Computed values

- cubic intermetallic Al₃Sc [Pm-3m], off-center H on the Al site: DFT-PBEsol (remark: not checked against measurements) formation energy relative to the most stable H site in the extreme Al-rich limit, where a native defect has zero formation energy 1.27 eV